DFT results

* AlPO4 (space group P2_1): r2SCAN electron polaron coupling constant α 2.13, Eb (electron polaron) 192 meV, effective mass of the electron polaron 0.86 m0, αh 5.99, average LO phonon energy 88 meV
* Sr4HfO6 (space group R-3c), holes: r²SCAN+SOC (remark: The holes are so heavy that they may hop rather than move in bands, which the calculation assumes) Seebeck coefficient (1e+18 cm⁻³ doping, 600 K) 819 μV K⁻¹, Seebeck coefficient (1e+19 cm⁻³ doping, 600 K) 621 μV K⁻¹, Seebeck coefficient (1e+20 cm⁻³ doping, 600 K) 423 μV K⁻¹, Seebeck coefficient (1e+21 cm⁻³ doping, 600 K) 230 μV K⁻¹
* PbB5O7F3 (space group Cmc2_1): r2SCAN (remark: signs depend on the cell's orientation) EO coefficient r51 2.36 pm/V, EO coefficient r13 2.25 pm/V, EO coefficient r33 -1.42 pm/V, EO coefficient r42 -0.69 pm/V, EO coefficient r23 0.14 pm/V
* RbFeS2 (space group C2/c): r²SCAN+rVV10 root-mean-square displacement of sulfur atoms along a at 298 K 0.136 angstrom, root-mean-square displacement of sulfur atoms along b at 298 K 0.141 angstrom, root mean square atomic displacement (S, ∥ c, 298 K) 0.117 angstrom
* 6H-CdI2 (space group P3m1): r²SCAN and r²SCAN+rVV10 largest linear electro-optic coefficient 0.49 pm/V, largest product of the cubed refractive index and the Pockels coefficient 4.98 pm/V, largest electro-optic n³r normalised to the permittivity along the field 0.67 pm/V
* MnVF4 (space group Cmmm), at 300 K: r²SCAN+U lattice thermal conductivity 9.7 W/m·K, κ_lat without phonon-isotope scattering 9.7 W/m·K, lattice thermal conductivity of a polycrystal with 100 nm grains 7.5 W/m·K, phonon thermal diffusivity 3.5 mm²/s, CV 2.77 MJ/(m³ K), heat-capacity-weighted mean anharmonic linewidth relative to frequency (%) 2.2
* Ta2W2O11 (space group R-3m), holes: HSE06+SOC peak thermoelectric power factor per relaxation time at 300 K 30 ×10¹⁰ W/(m K² s), peak thermoelectric power factor per relaxation time at 600 K 35 ×10¹⁰ W/(m K² s), peak thermoelectric power factor per relaxation time at 900 K 36 ×10¹⁰ W/(m K² s)
* Zn2FeSbO6 (space group R3): r²SCAN+U and HSE06 largest longitudinal piezoelectric stress constant 0.63 C m⁻², longitudinal piezoelectric d constant maximised over direction 3.9 pC/N, maximum shear piezoelectric charge constant 5.3 pC/N, absolute value of the hydrostatic piezoelectric charge coefficient 0.3 pC/N, maximum longitudinal piezoelectric voltage coefficient 16.9 mV m/N, (k_t²)_max 0.6 %
* Sr2LaSbO6 (space group P2_1/c): r2SCAN root-mean-square displacement of strontium atoms along a at 298 K 0.091 angstrom, root-mean-square displacement of strontium atoms along b at 298 K 0.088 angstrom, root mean square atomic displacement (Sr, ∥ c, 298 K) 0.092 angstrom, root-mean-square displacement of lanthanum atoms along a at 298 K 0.073 angstrom, root-mean-square displacement of lanthanum atoms along b at 298 K 0.070 angstrom, root mean square atomic displacement (La, ∥ c, 298 K) 0.075 angstrom
* BaGa2GeS6 (space group P1), at 300 K: r2SCAN size of cubic forces relative to harmonic forces in per cent for classical thermal motion 17, % of heat-carrying phonon scattering from 4ph processes 14, 100 × κC/(κP + κC) 14
* SnNb2O6 (space group R3m), at 300 K: r2SCAN lattice thermal conductivity along the a axis within a single 100 nm grain 1.1 W/m·K, lattice contribution to the thermal conductivity along b within one grain of size 100 nm 1.1 W/m·K, single-grain lattice thermal conductivity κl (c axis, 100 nm grain) 1.0 W/m·K
* Zr3NiO (space group Cmcm), at 300 K: r2SCAN size of cubic forces relative to harmonic forces in per cent for classical thermal motion 16, % of heat-carrying phonon scattering from 4ph processes 4, 100 × κC/(κP + κC) 3
* P2TeO6F2 (space group P-3), electrons: HSE06+SOC (remark: The electrons are so heavy that they may hop rather than move in bands, which the calculation assumes) peak thermoelectric power factor per relaxation time at 300 K 5.1 ×10¹⁰ W/(m K² s), peak thermoelectric power factor per relaxation time at 600 K 4.8 ×10¹⁰ W/(m K² s), peak thermoelectric power factor per relaxation time at 900 K 3.7 ×10¹⁰ W/(m K² s)
* SrCaTeSe (space group R3m), holes: r²SCAN+SOC Seebeck coefficient (1e+18 cm⁻³ doping, 300 K) 398 μV K⁻¹, Seebeck coefficient (1e+19 cm⁻³ doping, 300 K) 210 μV K⁻¹, Seebeck coefficient (1e+20 cm⁻³ doping, 300 K) 81 μV K⁻¹, Seebeck coefficient (1e+21 cm⁻³ doping, 300 K) 32 μV K⁻¹
* RbGe3TaO9 (space group P-6c2): r2SCAN wavenumber of the most intense infrared band 733 cm⁻¹, integrated molar absorption coefficient of the strongest IR band 3797 km/mol, total infrared absorption intensity 12060 km/mol, highest polar LO phonon frequency 928 cm⁻¹
* Na2S2O7 (space group P-1): r2SCAN root-mean-square displacement of sodium atoms along a at 298 K 0.141 angstrom, root-mean-square displacement of sodium atoms along b at 298 K 0.153 angstrom, root mean square atomic displacement (Na, ∥ c, 298 K) 0.149 angstrom, root-mean-square displacement of sulfur atoms along a at 298 K 0.107 angstrom, root-mean-square displacement of sulfur atoms along b at 298 K 0.107 angstrom, root mean square atomic displacement (S, ∥ c, 298 K) 0.109 angstrom
* CuIn5S8 (space group C2): r2SCAN mean onsite force constant of the copper atoms 54 N/m, mean onsite force constant of the indium atoms 157 N/m, mean onsite force constant of the sulfur atoms 129 N/m
* gittinsite (CaZrSi2O7), holes: r²SCAN+SOC Seebeck coefficient (1e+18 cm⁻³ doping, 900 K) 837 μV K⁻¹, Seebeck coefficient (1e+19 cm⁻³ doping, 900 K) 639 μV K⁻¹, Seebeck coefficient (1e+20 cm⁻³ doping, 900 K) 441 μV K⁻¹, Seebeck coefficient (1e+21 cm⁻³ doping, 900 K) 244 μV K⁻¹
* tetragonal CsAgCl2: r²SCAN and r²SCAN+rVV10 low-frequency dielectric constant 7.1
* LaNi2Si (space group R-3m): r2SCAN phonon cutoff energy 47 meV
* BiVO4 (space group C2): r2SCAN Kurtz–Perry effective second-harmonic generation coefficient dKP 6.42 pm/V, maximum SHG coefficient d for parallel pump and harmonic polarizations 11.0 pm/V, Miller's delta 0.147 pm/V
* LiCaGaN2 (space group P2_1/c): r2SCAN mean onsite force constant of the lithium atoms 86 N/m, mean onsite force constant of the calcium atoms 140 N/m, mean onsite force constant of the gallium atoms 266 N/m, mean onsite force constant of the nitrogen atoms 188 N/m
* CaCu2O4 (space group I4_1/a): r²SCAN+SOC (remark: The undoped crystal's own electrons and holes change the coefficient by 10 μV/K or more up to 10¹⁸ per cm³ at 600 K and up to 10¹⁹ at 900 K, and the second set's often at heavier doping and lower temperature too. Those values, of which some even have their sign reversed, hang on the gap, and on giving electrons and holes the same relaxation time. r2SCAN usually makes a gap too narrow; The holes are so heavy that they may hop rather than move in bands, which the calculation assumes) σ/τ at zero doping and T = 600 K 0.0013 ×10¹⁸ per Ω m s, σ/τ at zero doping and T = 900 K 0.044 ×10¹⁸ per Ω m s
* Lu2Ta2O7 (space group Fd-3m): r2SCAN (remark: has imaginary modes) largest imaginary phonon frequency -227 cm⁻¹